When the (31-2) surface of Co2Ni5 (space group C2/c) is calculated with r2SCAN+rVV10, the work function Φ is 4.87 eV.
We ran DFT (r2SCAN) on the (213) surface plane of ZnIr2Ta (space group I4/mmm, no. 139) and found that its work function Φ is 4.71 eV.
When the (210) surface of Mg (space group P4132) is calculated with r2SCAN+rVV10, the work function Φ is 3.70 eV. In experiments on Mg (P63/mmc), the work function is 3.7 eV (photoelectric).
When the (011) surface of NaCdGe (space group P21/c) is calculated with DFT (r2SCAN), the work function Φ is 2.73 eV.
When the (100) surface of γ-TiAl (space group P4/mmm) is calculated with DFT-PBEsol, the work function Φ is 4.37 eV.
When the (112) surface of DyNb2Ga4 (space group I4/mmm) is calculated with DFT (r2SCAN), the work function Φ is 3.96 eV.
We ran DFT-PBEsol on the (21-31) surface plane of Ir2La3 (space group R-3, no. 148) and found that its work function Φ is 2.93 eV.
When the (201) surface plane of CoTmGe (space group Pnma, no. 62) is calculated with DFT (r2SCAN), the work function Φ is 3.77 eV.